Calculated properties

crystal	symmetry	system	functional	remark	result
RbAlP	C2/m	with the lattice vectors of RbInP	DFT (PBEsol)	-	B_0 14 GPa
Sr4AuZn3	Pmm2	-	HISS+SOC	-	D(E) averaged from about 0.2 eV below to about 0.2 eV above E_F 0.647 states/eV per atom
Sr2Pt3CdSb4	P-4m2	-	DFT (PBEsol)	without LO-TO splitting	ω_max(Γ) 188 1/cm
PbSn2HgS4	P2/m	-	r2SCAN meta-GGA	-	lattice parameter a 7.078 Å; lattice parameter b 4.097 Å; lattice constant c 7.080 Å; density 6.657 g/cc; mean NN distance 2.868 Å; angle β between the conventional lattice vectors a and c 110.0 deg
Ta2GaC MAX phase	-	-	DFT (PBEsol)	-	formation energy -0.59 eV/atom
BaEuCu2Se2F2	P4mm	(001) biaxial strain, ε = +2%	DFT (PBEsol)	-	ε_⊥ (normal to the (001) plane) -2.471 %
CBr2O4	Pna21	-	r²SCAN+rVV10	-	V/N 16.0 Å^3/atom
VTi2Si3C6	P3m1	at p = 8 GPa	TASK	-	D(E) averaged from about 0.4 eV below to about 0.4 eV above E_F 0.257 states/eV per atom